Simulation summary

r²SCAN+rVV10 run on Ba2 Ge1 O6 Pd1(100) slab (space group Fm-3m) finished: E_surf = 1.11 J/m²
DFT-r2SCAN run on Co2 Ga3 (space group P-3m1) finished: mean E_vac for a set of vacancies = 0.60 eV
DFT-r2SCAN run on C3 Sc1 Ta2 (space group C2/m) finished: bulk elastic modulus = 279 GPa
DFT-r2SCAN run on Ga2 P1 Sb1 (space group I-42d) finished: density = 5.03 g cm⁻³, energy relative to the most stable decomposition products = 37 meV/atom, cohesive energy = 3.24 eV/atom
r²SCAN+rVV10 run on Ac1 Cu3 (space group Pnma) finished: bulk elastic modulus = 81 GPa
r²SCAN+rVV10 run on Cu1 Li1 S3 Si1 (space group P42/mnm) finished: bulk elastic modulus = 37 GPa
DFT-r2SCAN run on Hf5 N2 Zr2 (space group C2/m) finished: bulk elastic modulus = 142 GPa
r²SCAN+rVV10 run on Bi3InTe6 (space group R3m) finished: density = 7.31 g cm⁻³, energy relative to the most stable decomposition products = 12 meV/atom, cohesive energy = 2.80 eV/atom